First-principles data

* bare GaN(10-10), surface Ga atom (bonded to 3 N, and to F of the adsorbate; 0.1 Å below the adsorbate-free surface's top heavy atom; Ga-N 1.89 to 1.99 Å, Ga-adsorbate F 1.92 Å) beside intact adsorbed WF6, coverage 1.01 per nm²: HSE06 ΔSCF on r²SCAN+rVV10 geometries (remark: its lab check passed, but had no case like this; partly dissociated, with a bond stretched by over 18%) core-level Ga 2p3/2 binding-energy shift (relative to the substrate's own line) 1.32 eV